{"compound": "solid La(hmds)(C5Me5)2", "system": "crystal of discrete molecules packed in P3̄, 6 f.u. in the primitive cell", "method": "rev-vdW-DF2", "mean La-N bond length [Å]": 2.374, "mean La-C bond length [Å]": 2.860, "shortest intermolecular H-H contact [Å]": 2.13, "shortest intermolecular C-H contact [Å]": 2.73, "shortest intermolecular C-C contact [Å]": 3.41}